[LDA] a bilayer of ZrSSe (Se-Zr-S from the bottom) on SnS2 in AbC AbC stacking, sites lettered from the bottom, anions in capitals, strained to a common lattice (remark: not checked against measurements): distance from the top atomic plane of the lower layer to the bottom atomic plane of the upper layer = 2.736 Å, potential step (top vacuum minus bottom vacuum) = 104.7 mV, interlayer shear mode (SM) frequency for rigid layers = 24.1 cm^-1, rigid-layer LBM frequency = 38.6 cm^-1
[LDA] two CdI2-type CaCl2 monolayers stacked antiparallel in AbC AcB stacking, sites lettered from the bottom, anions in capitals (remark: not checked against measurements): distance from the top atomic plane of the lower layer to the bottom atomic plane of the upper layer = 2.767 Å, potential step (top vacuum minus bottom vacuum) = -88.5 mV, interlayer shear mode (SM) frequency for rigid layers = 24.1 cm^-1, rigid-layer LBM frequency = 42.4 cm^-1, difference in mean electrostatic potential at the atomic sites (upper layer minus lower) = -83.9 mV
[rev-vdW-DF2] CdI2-type ZnBr2 on ZrS2 in antiparallel AbC AcB stacking, sites lettered from the bottom, anions in capitals, strained to a common lattice (remark: not checked against measurements; sensitive to the choice of valence shells): distance from the top atomic plane of the lower layer to the bottom atomic plane of the upper layer = 3.095 Å
[optB86b-vdW] heterobilayer of ZrSSe over ZrS2, stacked AbC AcB, with atomic planes Se, Zr, S from the bottom up in the upper layer, sites lettered from the bottom, anions in capitals, strained to a common lattice (remark: not checked against measurements; sensitive to the choice of valence shells): distance from the top atomic plane of the lower layer to the bottom atomic plane of the upper layer = 3.040 Å
[rev-vdW-DF2] a parallel bilayer of MoSi2N4 in AbBcBbA BcCaCcB stacking, at +4% biaxial strain, sites lettered from the bottom, anions in capitals (remark: not checked against measurements): distance from the top atomic plane of the lower layer to the bottom atomic plane of the upper layer = 2.969 Å, potential step (top vacuum minus bottom vacuum) = 211.5 mV, interlayer shear mode (SM) frequency for rigid layers = 20.2 cm^-1, rigid-layer LBM frequency = 33.1 cm^-1, difference in mean electrostatic potential at the atomic sites (upper layer minus lower) = 207.3 mV